Calculated properties

rVV10 gives BiSb₃S₆ [No. 8] a hole mass (harmonic mean over directions) of 1.077 m_e, a shear modulus (Hill average) of 12.24 GPa, a Young's modulus (Hill average) of 32.03 GPa and a Poisson's ratio (Hill average) of 0.308. PBEsol+SOC predicts that ZnBeTe₂ [No. 156] has a hole mass (harmonic mean over directions) of 0.246 m_e. DFT-LDA predicts that Na₃K₃Sb₂AsH₃ [No. 146] has a hole mass (harmonic mean over directions) of 0.707 m_e. DFT (PBEsol) gives ordered Mg₀.₄Zn₀.₆Se [No. 119] a hole mass (harmonic mean over directions) of 0.325 m_e, a shear modulus (Hill average) of 21.37 GPa, a Young's modulus (Hill average) of 57.01 GPa, an elastic constant C11 of 93.94 GPa and an elastic constant C12 of 28.71 GPa. TM predicts that CdMg₂TeSe₂ [No. 9] (remark: doubtful) has a hole mass (harmonic mean over directions) of 0.445 m_e. r2SCAN meta-GGA gives AlGaIn₄P₂As₄ [No. 1] a hole mass (harmonic mean over directions) of 0.193 m_e, a highest zone-centre vibration of the computed cell of 374.8 cm⁻¹ and an energy of mixing from Ga5AlP2As4 and In5AlP2As4 in the R3 structure of 8.438 meV/atom. r2SCAN meta-GGA predicts that BeNaP [No. 187] (remark: doubtful) has a hole mass (harmonic mean over directions) of 0.607 m_e. r2SCAN meta-GGA predicts that YLi₂SbTe₂Se₂ [No. 10] has a hole mass (harmonic mean over directions) of 0.273 m_e and a highest zone-centre vibration of the computed cell of 290.5 cm⁻¹. rev-vdW-DF2 gives ScLu₂F₉ [No. 148] a hole mass (harmonic mean over directions) of 2.868 m_e and an energy of mixing from LuF3 and ScF3 in the P-3m1 structure of 4.805 meV/atom. rev-vdW-DF2 predicts that ordered PbS₀.₄Se₀.₆ [No. 160] (remark: doubtful: it relaxed to a cell whose proportions differ from the given one's by over 8%) has a hole mass (harmonic mean over directions) of 0.619 m_e. EV93 gives ordered Mg₀.₆₂₅Hg₀.₃₇₅S [No. 156] a hole mass (harmonic mean over directions) of 0.514 m_e. BEEF-vdW predicts that VNO₅ [No. 129] has a hole mass (harmonic mean over directions) of 2.495 m_e.